First-principles data

CuRhSb$_{2}$Sr(100) surface in P4/nmm, No. 129, 6.8 Å thin film by r2SCAN meta-GGA => mean nearest-neighbour (NN) spacing 2.721 Å, height difference between the highest and lowest nuclei in the film 5.023 Å, minimum interatomic distance 2.557 Å
Ni$_{5}$Sc$_{4}$Zn(110) surface in P4/mmm, No. 123, 4.4 Å thin film by r2SCAN meta-GGA => mean nearest-neighbour (NN) spacing 2.480 Å, height difference between the highest and lowest nuclei in the film 2.614 Å, minimum interatomic distance 2.448 Å
TaW3Mo8 in Immm, (001) surface, 14.2 Å film by r2SCAN meta-GGA => mean nearest-neighbour (NN) spacing 2.646 Å, height difference between the highest and lowest nuclei in the film 12.49 Å, minimum interatomic distance 2.456 Å
NiS$_{2}$Te(11-20) surface in R-3m, No. 166, 6.8 Å thin film by r2SCAN meta-GGA => mean nearest-neighbour (NN) spacing 2.300 Å, height difference between the highest and lowest nuclei in the film 5.099 Å, minimum interatomic distance 2.150 Å
CaS$_{4}$Sr$_{3}$(110) surface in P4/mmm, No. 123, 8.8 Å thin film by HSE06 hybrid DFT => mean nearest-neighbour (NN) spacing 2.907 Å, height difference between the highest and lowest nuclei in the film 6.038 Å, minimum interatomic distance 2.772 Å
MoZr$_{5}$(110) surface in P4/mmm, No. 123, 9.3 Å thin film by r2SCAN meta-GGA => mean nearest-neighbour (NN) spacing 2.869 Å, height difference between the highest and lowest nuclei in the film 7.070 Å, minimum interatomic distance 2.738 Å
CrRh$_{2}$(001) surface in I4$_{1}$/amd, No. 141, 16.9 Å thin film by DFT (PBEsol) => mean nearest-neighbour (NN) spacing 2.606 Å, height difference between the highest and lowest nuclei in the film 15.04 Å, minimum interatomic distance 2.586 Å
ErSeI in Pmmn, sheet, 1 layer by rVV10 (remark: not the ground state) => mean nearest-neighbour (NN) spacing 2.909 Å, thickness excluding van der Waals radii 6.667 Å, cell length a 4.248 Å, unit-cell parameter b 5.639 Å
NpPt in Cmcm, (010) surface, 20.6 Å film by DFT (PBEsol) => mean nearest-neighbour (NN) spacing 2.812 Å, height difference between the highest and lowest nuclei in the film 18.11 Å, minimum interatomic distance 2.785 Å
NbS$_{6}$Sn$_{2}$ in R-3, No. 148, nanosheet, 1 layer thick by r2SCAN+D3(BJ) => mean nearest-neighbour (NN) spacing 2.508 Å, thickness excluding van der Waals radii 2.859 Å, cell length a 6.340 Å
Al$_{6}$La$_{2}$Pd, slab model of the (10-10) surface, thickness: approx. 10 Å, indexing: ordered cell, substitution: Zn for outermost Al by DFT (PBEsol) => mean nearest-neighbour (NN) spacing 2.670 Å, thickness excluding van der Waals radii 8.814 Å, substituent–host NN distance in the slab 2.540 Å
AgCs$_{2}$CuO$_{4}$(010) surface in Amm2, No. 38, 13.0 Å thin film by HSE06 hybrid DFT => mean nearest-neighbour (NN) spacing 2.109 Å, height difference between the highest and lowest nuclei in the film 10.61 Å, minimum interatomic distance 1.820 Å
GePt$_{2}$Y(10-10) surface in P6$_{3}$/mmc, No. 194, 15.0 Å thin film by r2SCAN meta-GGA => mean nearest-neighbour (NN) spacing 2.639 Å, height difference between the highest and lowest nuclei in the film 13.48 Å, minimum interatomic distance 2.486 Å
VSn2 in I4/mcm, (101) surface, 8.3 Å film by r2SCAN meta-GGA => mean nearest-neighbour (NN) spacing 2.614 Å, height difference between the highest and lowest nuclei in the film 6.926 Å, minimum interatomic distance 2.408 Å
BaCaZn, (100) film, about 14 Å thick (on the ordered crystal's own axes), with Mg for the outermost Ca by DFT (PBEsol) => mean nearest-neighbour (NN) spacing 3.126 Å, thickness excluding van der Waals radii 11.64 Å, substituent–host NN distance in the slab 2.801 Å
CdSbTl, slab model of the (010) surface, ~10 Å thick, outermost Tl replaced by Hg by DFT (PBEsol) => mean nearest-neighbour (NN) spacing 2.912 Å, thickness excluding van der Waals radii 7.685 Å, substituent–host NN distance in the slab 3.010 Å
N$_{2}$OTaY(110) surface in Pmc2$_{1}$, No. 26, 12.5 Å thin film by HSE06 hybrid DFT => mean nearest-neighbour (NN) spacing 2.009 Å, height difference between the highest and lowest nuclei in the film 13.14 Å, minimum interatomic distance 1.863 Å
KAlS2 in C2/c, (001) surface, 5.1 Å film by HSE06 hybrid DFT => mean nearest-neighbour (NN) spacing 2.547 Å, height difference between the highest and lowest nuclei in the film 2.760 Å, minimum interatomic distance 2.320 Å
Sb2O3 in Pccn, (001) surface, 10.8 Å film by r2SCAN meta-GGA => mean nearest-neighbour (NN) spacing 1.997 Å, height difference between the highest and lowest nuclei in the film 10.29 Å, minimum interatomic distance 1.943 Å
N$_{5}$TaY$_{4}$(110) surface in I4, No. 79, 15.8 Å thin film by r2SCAN meta-GGA => mean nearest-neighbour (NN) spacing 2.216 Å, height difference between the highest and lowest nuclei in the film 14.71 Å, minimum interatomic distance 1.986 Å
TaWMo2, (010) film, about 9 Å thick (on the ordered crystal's own axes), with Nb for the outermost Mo by DFT (PBEsol) => mean nearest-neighbour (NN) spacing 2.707 Å, thickness excluding van der Waals radii 6.749 Å, substituent–host NN distance in the slab 2.685 Å
AlZn$_{3}$Zr$_{4}$(110) surface in P4/mmm, No. 123, 6.5 Å thin film by r2SCAN meta-GGA => mean nearest-neighbour (NN) spacing 2.872 Å, height difference between the highest and lowest nuclei in the film 4.385 Å, minimum interatomic distance 2.841 Å
CoCuSn2 in P-6m2, (11-20) surface, 6.0 Å film by DFT (PBEsol) => mean nearest-neighbour (NN) spacing 2.502 Å, height difference between the highest and lowest nuclei in the film 3.985 Å, minimum interatomic distance 2.340 Å
AgAu$_{2}$SrZn$_{2}$(10-10) surface in P-3m1, No. 164, 11.6 Å thin film by r2SCAN meta-GGA => mean nearest-neighbour (NN) spacing 2.686 Å, height difference between the highest and lowest nuclei in the film 10.01 Å, minimum interatomic distance 2.548 Å